Simulation summary

unsupported (011) nanosheet comprising 8 cationic layers of orthorhombic Pca21-HfO2, P_s along c, 1 × (NH2⁻ on the + face, H⁺ on the − face) adsorbed per cell of area 37 Å² by PBEsol on r²SCAN+rVV10 geometries (remark: not checked against measurements) => specific surface energy (mean of both faces, relative to the crystal and free NH3 at 0 K) 1.3 J/m², energy measured from the monoclinic (P21/c) bulk and a reservoir of free NH3 at 0 K 431.0 meV per cation, ΔE_bulk of the parent phase relative to the m-phase (P21/c) 60.0 meV per cation
t-Hf0.5Zr0.5O2 (001) slab in vacuum (P42/nmc, 6 cation layers), pristine surface, alternating planes of hafnium and zirconium, indexed using lattice parameters 3.6, 3.6 and 5.2 Å by r²SCAN+rVV10 (remark: not checked against measurements) => specific surface energy (mean of both faces) 1.7 J/m², total energy relative to the bulk m-phase (P21/c) 548.5 meV per cation, ΔE_bulk of the parent phase relative to the m-phase (P21/c) 94.5 meV per cation, absolute vacuum-level difference between the two surfaces 0.00 eV
unsupported (011) nanosheet comprising 6 cationic layers of orthorhombic Pca21-ZrO2, polar axis along c, 1×2 supercell, 1 O²⁻ transferred from the negative to the positive surface per 76 Å² by r²SCAN on r²SCAN+rVV10 geometries (remark: not checked against measurements) => specific surface energy (mean of both faces) 1.5 J/m², total energy relative to the bulk m-phase (P21/c) 658.0 meV per cation, ΔE_bulk of the parent phase relative to the m-phase (P21/c) 50.0 meV per cation, electron potential energy in vacuum outside the positive polar surface minus that outside the negative one 0.30 eV
a free-standing (0001) film of 6 cation layers cut from wurtzite (P63mc) ZnO, 2×2 cell, with 2 × (NH2⁻ added on the positive face and H⁺ added on the negative face) per 36 Å² cell by one-shot HSE06 on r²SCAN+rVV10 orbitals and geometries (remark: not checked against measurements) => specific surface energy (mean of both faces, relative to the crystal and free NH3 at 0 K) 0.6 J/m², E − E(bulk P63mc wurtzite + free NH3) at 0 K 111.4 meV per cation
cobalt disilicide (335), CaF₂ structure, non-reconstructed, cut off-axis from (111), complete Si–Co–Si sandwich atop each terrace, step-edge termination of minimum PBEsol energy midway between the Si-rich and Co-rich limits, fewest neighbors on Si (5), 1 more Si per edge repeat than bulk and terraces account for by r²SCAN+rVV10 on rescaled PBEsol geometries (remark: not checked against measurements) => specific surface energy (chemical potentials midway between the pure elements' limits) 2.2 J/m²
unsupported 2-cation-layer slab model of the (11-20) surface of α-Al2O3 (corundum, R-3c), clean slab, indexed to a 4.8 × 4.8 × 13.0 Å bulk cell by r²SCAN on r²SCAN+rVV10 geometries (remark: not checked against measurements; it may have no barrier to the lower form; only metastable) => specific surface energy (mean of both faces) 2.2 J/m², energy relative to the bulk α (corundum, R-3c) phase 1211.7 meV per cation, absolute vacuum-level difference between the two surfaces 0.00 eV
substrate-free film of 8 cation layers cut parallel to (100) from crystalline GeO2 of the α-PbO2 structure type (Pbcn), clean slab, indexed to a 4.3 × 5.3 × 4.8 Å bulk cell by PBEsol on r²SCAN+rVV10 geometries (remark: not checked against measurements) => specific surface energy (mean of both faces) 1.6 J/m², energy above the bulk P42/mnm rutile phase 421.7 meV per cation, bulk energy of the corresponding polymorph with respect to rutile (P42/mnm) 98.0 meV per cation, absolute vacuum-level difference between the two surfaces 0.00 eV
a free-standing (001) film of 10 cation layers cut from rutile (P42/mnm) TiO2, 2×2 cell, with 4 × (O replaced by NH) on each face per 84 Å² cell by PBEsol on r²SCAN+rVV10 geometries (remark: not checked against measurements) => specific surface energy (mean of both faces, relative to the crystal and free NH3 and H2O at 0 K) 2.0 J/m², energy of reaction of the bare film with NH3 to release H2O, per O replaced by NH (exothermic if negative) 0.936 eV
AlCu (310) (C2/m), outer planes as cut: Cu/Al/Cu/Al at depths of 0.0/0.2/0.6/0.9 Å, axes: 12.1 × 4.1 × 6.9 Å by RPBE//rev-vdW-DF2 (remark: not checked against measurements) => specific surface energy (at mid-range chemical potentials) 1.4 J/m²
free-standing wurtzite (P6_3mc) GaN(10-10) slab with 6 cation layers, bare slab, in-plane cell relaxed, areas from the unrelaxed cell by r²SCAN+rVV10 (remark: not checked against measurements) => specific surface energy (mean of both faces) 2.1 J/m², energy relative to bulk wurtzite (P63mc) 359.4 meV per cation, absolute vacuum-level difference between the two surfaces 0.00 eV
free-standing (01-11) film of 3 cation layers cut from hexagonal (P-3m1) La2O3, clean slab, indexed to a 3.9 × 3.9 × 6.1 Å bulk cell by r²SCAN on r²SCAN+rVV10 geometries (remark: not checked against measurements) => specific surface energy (mean of both faces) 0.8 J/m², energy relative to the bulk hexagonal (P-3m1) phase 436.5 meV per cation, absolute vacuum-level difference between the two surfaces 0.00 eV
substrate-free film of 6 cation layers cut parallel to (100) from crystalline SnO2 of the α-PbO2 structure type (Pbcn), indexed in a 4.7 × 5.7 × 5.2 Å basis, double-sided HF adsorption, 2 per side per 30 Å² cell by LDA on r²SCAN+rVV10 geometries (remark: not checked against measurements) => specific surface energy (mean of both faces, relative to the crystal and free HF at 0 K) -0.7 J/m², formation energy from bulk rutile (P42/mnm) and free HF molecules at 0 K -195.1 meV per cation, bulk energy of the corresponding polymorph with respect to rutile (P42/mnm) 36.8 meV per cation, reaction energy per HF taken up by the bare film (negative if exothermic) -2.511 eV